Calculated properties

Calculations on MgSnF6 [Fm-3m] with r2SCAN0 yield a calculated band gap of 8.97 eV.
With r2SCAN, we obtain for Zn3SSeTe [Cm, #8] an a-axis lattice constant of 13.42 Å, a b of 4.054 Å, a cell length c of 5.701 Å, a theoretical density of 5.140 g/cm3, a mean distance to the closest neighbouring atom of 2.411 Å and an interaxial angle β in the conventional cell of 115.1 deg.